At the DFT-PBEsol level, In4PSb3(11-20) surface (No. 160) (d_slab = 9.0 Å) shows an EA of 3.89 eV.
According to DFT-PBEsol, the (100) surface of CsCaBr3 (Cmcm) (8.6 Å film) has an EA of 2.30 eV.
At the DFT-PBEsol level, Mg2Zn2Se3Te(010) surface (No. 8) (d_slab = 6.3 Å) shows an EA of 3.50 eV.
At the HSE12s level, the (010) surface of Bi2Te2Se (P21/m) (6.5 Å film) (remark: doubtful: the cell's symmetry or starting geometry may have kept it from a lower structure) shows an EA of 4.53 eV.
At the DFT-HSE06 level, the (100) surface of Cs2GeCl4Br2 (I4/mmm) (11.1 Å film) shows an EA of 4.31 eV.
According to DFT-r2SCAN, the (100) surface of Ga2AsSb (Pmn21) (4.2 Å film) has an EA of 3.76 eV.
According to DFT-r2SCAN, Sr5Se4Te(100) surface (No. 87) (d_slab = 9.9 Å) has an EA of 2.03 eV.
According to DFT-PBEsol, the (100) surface of MgHgSe2 (Pna21) (14.8 Å film) has an EA of 4.61 eV.